Computed values

Crystal; System; Functional; Remark; Overall energy barrier without zero-point correction [eV]; Shift in activation energy due to zero-point vibrations [eV]; Preexponential factor A at 300 °C [s⁻¹]
out-diffusion of F at the δ-Ni2Si(100) surface terminated by Ni; axes b < a < c, the most weakly bound atom of an adsorbed layer of 9.6 F atoms/nm² (5 per cell), with the others left on the surface, from its most stable site up to 2.15 Å deep to that on the surface; rev-vdW-DF2; "not checked against measurements; the layer reconstructs the surface, and other reconstructions may be lower; a whole plane shifted sideways, so it may depend on the slab's size; the saddle leads to a state with another adatom moved"; 0.19; -0.02; 4.4e+12